L12 FeNi3 / DFT-LDA / density of states within about 0.4 eV of the Fermi energy: 1.032 states/eV per atom / electron spin polarization in an energy window around EF: -55.62 % / largest local spin magnetic moment μ_spin: 2.765 μ_B; vs lab value: ordered moment 3.1 μB (single crystal, for Fe, 300 K, atomically ordered, neutron scattering)
TiZr4C5 (space group No. 166), neutral Ti_Zr (site 1 of 2), 30-atom cell / HSE06 hybrid DFT / density of states within about 0.4 eV of the Fermi energy: 0.111 states/eV per atom
RuMo5Nb6 (space group No. 71) / HISS / density of states within about 0.4 eV of the Fermi energy: 0.491 states/eV per atom
CoRh2Fe (space group No. 119) / DFT (PBEsol) / density of states within about 0.4 eV of the Fermi energy: 1.395 states/eV per atom / electron spin polarization in an energy window around EF: 4.07 % / largest local spin magnetic moment μ_spin: 2.580 μ_B
RuTi2Sr3O9 (space group No. 164), Ba_Sr (site 2 of 2), 1 in 6 / DFT (PBEsol) / density of states within about 0.4 eV of the Fermi energy: 0.223 states/eV per atom / electron spin polarization in an energy window around EF: -32.88 % / M_tot per cell: 3.997 μ_B / largest local spin magnetic moment μ_spin: 1.149 μ_B
MoZr11Hf4C8N8 (space group No. 42) / r2SCAN+SOC / density of states within about 0.4 eV of the Fermi energy: 0.253 states/eV per atom
Al5Co4Nb (space group No. 123) / HSE06 hybrid DFT / density of states within about 0.4 eV of the Fermi energy: 0.291 states/eV per atom
InZnSc6 (space group No. 123), Hg_Zn, 1 in 4 / vdW-DF3-opt2 / density of states within about 0.4 eV of the Fermi energy: 1.421 states/eV per atom